| crystal | system | functional | remark | Co 2p3/2 chemical shift referenced to the substrate's own Co 2p3/2 line [eV] |
|---|---|---|---|---|
| adsorbate-free Co(0001) | surface Co atom (bonded to 9 Co, and to In of the adsorbate; level with the adsorbate-free surface's top heavy atom; one of 2 alike) beside reacted InCl3 (split into In (on Co) and 3 × Cl (on Co)), at a coverage of 1.19/nm² | PBEsol ΔSCF on r2SCAN+rVV10 geometries | its lab check passed, but had no case like this; other products may be lower; about the mean of a spin-split line | -0.13 |